## structural model 2 of the SiO$_{2}$ film on Si$_{3}$N$_{4}$, N atom (bonded to 3 Si at 1.73 to 1.77 Å; 3.2 Å from the defect's centre; 5.2 Å into the amorphous Si3N4 from the other interface) at a Si dangling bond (backed by three N) (charge -1; 5.4 Å into the amorphous Si3N4 from the interface) in a stack
r2SCAN ΔSCF on HSE06 geometries results
remark: atoms' shifts narrowly missed their lab check; one small model of the interface; the defect has rebonded away from its first site
ΔE$_{B}$(N 1s) relative to the same atom in the defect-free system: -0.22 eV

## Al(N(CH3)2)(Me-amd) adsorbed on Al-terminated Ni2Al3(10-11), Me-amd: N,N'-dimethylacetamidinate
rev-vdW-DF2 results
length of the C–C bond in the adsorbed state: 1.52 angstrom